{"formula": "Zn₂GeS₄", "sg": "I4̄2m", "case": "temperature: 300", "xc": "HSE06", "lattice contribution to the thermal conductivity at 300 K, maximum over all directions (Boltzmann transport, HSE06) [W/m-K]": 17.05, "HSE06-BTE average κ_lat at 300 K with no isotope scattering [W/m-K]": 13.25, "four-phonon scattering rate normalized to the total rate for heat-carrying phonons at 300 K (BTE at the HSE06 level) [%]": 10.4, "thermal-conductivity-weighted median phonon mean free path at 300 K from HSE06 BTE calculations [nm]": 167.5, "BTE-calculated a-axis lattice thermal conductivity κL at T = 300 K at the HSE06 level [W/m-K]": 10.49, "b-axis lattice thermal conductivity at 300 K (HSE06, phonon BTE) [W/m-K]": 10.49}
{"formula": "DyAlO₃", "sg": "Pnma", "xc": "harmonic phonons in HSE06 (as a correction to r2SCAN's)", "⟨ωph⟩ (HSE06) [cm^-1]": 399.6, "vibrational zero-point energy (ZPE) with the HSE06 hybrid functional [meV atom⁻¹]": 74.3, "HSE06 frequency of the lowest cell-doubling zone-boundary mode (imaginary modes shown as negative) [cm^-1]": 79, "phonon ω_max (HSE06) [cm^-1]": 757}